| crystal | system | functional | remark | Zr 3d5/2 core-level binding energy (CLBE, from the surface's pre-adsorption vacuum level, aligned to one measured peak) [eV] |
|---|---|---|---|---|
| hydroxylated monoclinic ZrO2(-111), with 4.5 bridging OH per nm² | surface Zr atom (bonded to 6 O, and to N of the adsorbate; 1.3 Å below the adsorbate-free surface's top heavy atom) beside the adsorbed product of the step O-H* + O-Hf(NMe2)3* → (O)2Hf(NMe2)2* + HNMe2 (earlier: Hf(NMe2)4 binds at O-H and loses NMe2 as HNMe2), coverage 0.75 per nm² | HSE06 ΔSCF on r2SCAN+rVV10 geometries | its lab check passed, but had no case like this; its calibration, in a metal, may not carry over; the product may have lower forms; less sure for a transition metal in a compound | 186.00 |